Computed values

* bulk cubic (fluorite, Fm-3m) CeO2: r²SCAN+rVV10 (remark: not checked against measurements) volume per cation 39.96 Å³
* bulk zinc blende (F-43m) AlN: r²SCAN+rVV10 (remark: not checked against measurements) volume per cation 20.75 Å³, E$_{rel}$ (ref. bulk WZ, P63mc) 47.6 meV per cation
* bulk polar orthorhombic (Pca21) HfO2: r²SCAN+rVV10 (remark: not checked against measurements) volume per cation 33.00 Å³, ΔE vs. bulk monoclinic (P21/c) 44.8 meV per cation